Calculated properties

According to HSE, Nb on Zr's site next to interstitial O in monoclinic ZrO2 (space group P21/c) (charge 0, spin 1/2, about C1 symmetry, nucleus: O with 3 Zr at 2.06 to 2.12 Å, 4.41 Å from the atom with the most spin) (remark: this charge is never the stable one) has a ¹⁷O Fermi contact term of -5.39 MHz, an axial component of the ¹⁷O hyperfine tensor, (A∥ − A$_{iso}$)/2 of -3.04 MHz, an oxygen-17 quadrupole coupling constant (QCC) of -0.84 MHz, an asymmetry of the EFG tensor of 0.73, a spin density integrated over the atom's Voronoi cell of 0.017 electrons and a N$_s$↑ − N$_s$↓ in the atom's PAW sphere of 0.001 electrons.

According to r²SCAN on HSE06 geometries, the Ti–Ga complex (TiMg–GaMg) in rock-salt magnesium oxide (charge -1, spin 1, about C2v symmetry, nucleus: O with 5 Mg at 1.97 to 2.15 Å, 3.63 Å from the atom with the most spin, mean of 2 alike) (remark: in a test radical the isotropic part was over 25% off the all-electron value) has a ¹⁷O Fermi contact term of 0.33 MHz and an axial component of the ¹⁷O hyperfine tensor, (A∥ − A$_{iso}$)/2 of -0.81 MHz.